Calculated properties

With r2SCAN+rVV10, we obtain for Bi4Mg2Sr3Li2 in P-3m1 a hole mass (in the ab plane) of 0.47 m_e and a hole mass (along c) of 0.34 m_e. Calculations on Cd3CaBr8 in R-3m with r2SCAN+rVV10 yield a field gradient Vzz (Ca) of 0.48 ×10²¹ V/m², a field gradient's asymmetry (Ca) of 0.00, a quadrupole coupling size (Ca) of 0.470 MHz, a highest NQR line (Ca) of 0.101 MHz, a field gradient Vzz (Cd) of 1.24 ×10²¹ V/m² and a field gradient's asymmetry (Cd) of 0.61. With HSE, we obtain for ThAg2Tl2Te4 in C2/m a calculated band gap of 1.39 eV. With r²SCAN, we obtain for Zn6Au2Rh in C2/m a shear modulus of 38.9 GPa, a Young's modulus of 107 GPa, a Poisson ratio of 0.37, a density of 11.3 g/cm³, a hydrostatic bulk modulus of 135 GPa and a universal anisotropy index of 4.9.